Calculated properties

crystal	space group	functional	remark	energy of mixing from Mn2FeB2 and W2FeB2 in the P4/mbm structure [meV/atom]
Fe₂WMn₃B₄	No. 38	r²SCAN	doubtful: it includes the strain energy of another functional's geometry	-9.704